Simulation summary

When monoclinic PS2 (space group P21) is calculated with r2SCAN+D3(BJ), the computed E_gap is 1.71 eV.
When trigonal Al2BP2As (space group P3m1) (biaxially strained by -1.5% in the (10-10) plane) is calculated with DFT-HSE06, the computed E_gap is 1.65 eV.
When orthorhombic PbSi4C (space group Imm2) (-1.2% uniaxial deformation along [010]) is calculated with DFT-HSE06, the computed E_gap is 0.00 eV.
We ran DD-r2SCANH on trigonal cesium lead iridium hydride (CsPbIrH6) (space group P3m1) and found that its computed E_gap is 3.65 eV.
We ran DD-r2SCANH+SOC on monoclinic lithium yttrium chloride (LiYCl4) (space group C2/m) (+2% uniaxial deformation along [010]) and found that its computed E_gap is 7.14 eV.
We ran optB86b-vdW on tetragonal intermetallic Mg3ZnZr4Bi4 (space group I4mm) and found that its computed E_gap is 0.00 eV.
We ran DFT-HSE06 on hexagonal intermetallic Pt2SnPb (space group P-6m2) and found that its computed E_gap is 0.00 eV.
When rhombohedral intermetallic Sr5Al (space group R32) (at the lattice parameters of Sr5Mg) is calculated with MS-B86bl, the computed E_gap is 0.00 eV.
When tetragonal cesium rubidium potassium hydride (CsRb2KH4) (space group P4/mmm) (-4.5% biaxial (001) strain at constant perpendicular cell length) is calculated with DFT-HSE06, the computed E_gap is 3.10 eV.
When cubic intermetallic TaAuCuZn (space group F-43m) (at the lattice parameters of HfAuCuZn) is calculated with HSEsol, the computed E_gap is 0.00 eV.
When monoclinic Si6CSn2Ge3 (space group C2) (biaxially strained by +0.8% in the (001) plane) is calculated with DFT-PBEsol, the computed E_gap is 0.00 eV.
We ran HSE06+D3(BJ) on triclinic Po3Se2S4 (space group P1) and found that its computed E_gap is 1.32 eV.
When hexagonal intermetallic SrPd2In (space group P63/mmc) (+1% strain along [11-20], no Poisson relaxation) is calculated with HSEsol, the computed E_gap is 0.00 eV.
We ran DFT-PBEsol on tetragonal Ga2AlP2As (space group I-4m2) and found that its computed E_gap is 1.34 eV.
When tetragonal BaPdSiGe2 (space group I4mm) (biaxially strained by +3% in the (100) plane) is calculated with DFT-HSE06, the computed E_gap is 0.00 eV.
When cubic lead titanium fluoride (PbTiF6) (space group Fm-3m) (-1.5% uniaxial deformation along [001]) is calculated with DFT-r2SCAN, the computed E_gap is 4.13 eV.